Computed values

Rh6ZrSc5 (space group Cmmm, orthorhombic) was studied in DFT (r2SCAN), where its volume equals 16.8 Å³/atom.
Na2GaAlO4 (space group I-4) was studied in hybrid DFT (HSE06), where its volume equals 12.6 Å³/atom.